First-principles data

amorphous gallium-zinc oxide (5:1 Ga:Zn), O atom (bonded to 3 Ga and 1 Zn; to 3 Ga without the defect; 2.32 Å from the defect) at an O vacancy (charge +2; the missing O was bonded to 2 Ga and 1 Zn; nearest metals Ga at 1.8 Å, Zn at 2.4 Å, Ga at 2.5 Å, Ga at 3.2 Å and Ga at 3.5 Å) by LAK on r²SCAN geometries (remark: such values missed their lab check; a learned potential made the glass) → quadrupole coupling C_Q of ¹⁷O 3.36 MHz
silica (SiO₂) (P4₁2₁2), mode I cleavage on (001), α-cristobalite structure, cut between atomic planes 0.79 Å apart, with O outermost on both sides by HSE06 on r²SCAN geometries (remark: not checked against measurements; may depend on the slab's thickness; the slab may have begun to change phase, so it may depend on the thickness) → relaxed work of separation (both faces together, in the 1×1 cell) 4.37 J/m²
cubic yttria, Zr–H defect pair (Zr_Y–Hᵢ), charge -1, C1 symmetry, local vibrational mode: the 3rd highest of 3 by HSE06 at r²SCAN's lattice → harmonic wavenumber 956 cm-1
wurtzite aluminum nitride, Mg interstitial (Mgᵢ), neutral defects at 1e20 cm⁻³ by HSE06 (partly with r²SCAN force constants) + T-matrix and Boltzmann transport (remark: the same calculation in r2SCAN missed its lab check) → lattice thermal conductivity at 300 K (perpendicular to c) 127 W/(m K), lattice thermal conductivity at 300 K (along c) 113 W/(m K)
amorphous Ga-Zn oxide (Ga:Zn = 1:5), O atom (bonded to 4 Zn at 1.91 to 2.08 Å), defect-free, quenched sample 5 by LAK on r²SCAN geometries (remark: such values missed their lab check; a learned potential made the glass) → quadrupole coupling C_Q of ¹⁷O -2.14 MHz
single Ta adatom on monolayer MoTe₂ by PBEsol (remark: the same calculation in r2SCAN+rVV10 missed its lab check on metal adatoms; a closer site of lower spin may have been missed; the adatom is metastable, as it's lower once it enters or rearranges the surface) → adsorption energy from the free atom (negative if bound) -2.759 eV
cubic boron nitride, Vac_B-mediated Zr_B diffusion, path: the lowest for long-range travel, charge -2 by HSE06 (remark: not checked against measurements) → migration barrier 5.24 eV, migration volume (positive if pressure raises the barrier) 1.2 Å³, slope of the migration barrier with tensile biaxial strain in the (001) plane (minimum over orientations) -167 meV/%, slope of the migration barrier with tensile biaxial strain in the (001) plane (maximum over orientations) 174 meV/%, slope of the migration barrier with tensile strain under uniaxial stress along [110] (minimum over orientations) -231 meV/%, slope of the migration barrier with tensile strain under uniaxial stress along [110] (maximum over orientations) 211 meV/%
H interstitial close to the Ge(001)/HfO₂ interface, 0.2 Å into the Ge from interface 1, the upper (001) face of Ge against HfO2, bonded to 1 O at charge +1, bonded to 1 O at charge -1 by HSE06 (remark: one site in one model; one charge is only metastable; includes a wider rearrangement of the stack; its rebonding leaves an atom further out short of a bond; this method missed its lab check) → transition level above valence band of Ge (+1/0) 3.13 eV, transition level below conduction band of Ge (+1/0) -2.46 eV, transition level above valence band of amorphous HfO2 (+1/0) 5.01 eV, transition level below conduction band of amorphous HfO2 (+1/0) 0.54 eV
hydroxylated anatase TiO2(001), with 4.7 terminal OH per nm², O atom (in C4H10AlO; bonded to C and Al; accepting an H bond from O) of the adsorbed product of the step O-H* + AlMe2(OiPr) → O-AlMe(OiPr)* + CH4, coverage 0.78 per nm² by r²SCAN on r²SCAN+rVV10 geometries (remark: the real surface's full reconstruction is left out; the product may have lower forms) → Bader charge of O (ground state) -1.34 e, Bader charge of O (with the core hole, counting its charge) -0.77 e, adsorbate's gain of Bader electrons with the core hole (which overstates the charge transfer) 0.17
sinoite (disilicon dinitride oxide), F–P defect pair (F_O–P_Si), charge +1, spin 1/2, about C1 symmetry, nucleus: F with 1 Si at 1.60 Å, part of the defect, 2.86 Å from the atom with the most spin by r²SCAN on HSE06 geometries → net spin on the atom (in its Voronoi cell) 0.001 electrons
the aqueous oxidation of the Si-Si bond of SiF3-Si(GeH3)3 (a cluster model of SiGe) by HO2⁻, 3 further explicit waters, etchant at 1 mol/L, multistep oxidation by ωB97M-V/SMD//B3LYP-D4 (remark: this method missed its lab check; the change with temperature is unreliable; another path, with a much lower barrier, may be taken instead) → Gibbs energy barrier at 80 °C (largest rise from the reactants or any minimum reached first) 38.7 kJ/mol, log10 of the Eyring rate per bond in s⁻¹ (80 °C, 1 mol/L of etchant) 7.1
porous organosilicate glass (SiCOH) with two methyl groups to three Si (modelled as Si27C18O45H54), reaction Si-O + CH3OH → Si-OCH3 + H-O of one molecule with one Si-O bond, at one 1.64 Å bond picked for a low transition state, with the attacked Si bonded to 3 O and 1 C, and the leaving O to 2 Si at an angle of 128° to the bond by transition-state theory on r²SCAN+rVV10 (remark: not checked against measurements; the glass is a bond-switching model; may be several orders of magnitude too high; no tunnelling or back reaction) → log10 of the rate constant in s⁻¹ (once the molecule is beside the bond, 25 °C) -8.7, log10 of the rate per bond in s⁻¹ (in equilibrium with the gas at 1 bar, 25 °C) -9.4